Simulation summary

[DFT (LDA)] OSeZr [P4/nmm]: theoretical E_gap = 0.59 eV
[vdW-DF] Ba2SSeTe2 [P1], -2.4% biaxial strain in the (001) plane (remark: doubtful): E(ε) − E(0) = 7.742 meV atom⁻¹